DFT results

Q: What does DFT (PBE) give for Re3MoSb2S4 (Pm)?
A: The mean Mo–neighbor distance (3 nearest neighbors) is 2.371 Å and the mean Re–neighbor distance (3 nearest neighbors) is 2.360 Å.